DFT results

- S substituting for Co at the coincidence interface of Si-terminated CoSi2(111) with N-terminated wurtzite AlN(000-1), substitutional solute on the Co sublattice at 1.5 Å from the interfacial plane, 1.10 nm² per solute, 9:13 supercell matching, rotation 13.9°, in-plane strain in AlN of 0.7% and 0.7%: r²SCAN (remark: not checked against measurements; an idealized interface, with no sites tried inside the AlN) solute binding energy relative to a substitutional site in bulk CoSi2, negative if bound 0.19 eV
- Mn substituting for Si at the Σ5 (310)[001] symmetric tilt grain boundary in fluorite CoSi2, Si substitutional site, 0.9 Å off the boundary plane, 1 solute/0.89 nm²: r²SCAN (remark: not checked against measurements; the solute relaxes over 1 Å off that site) solute binding energy relative to a substitutional site in bulk CoSi2, negative if bound -0.57 eV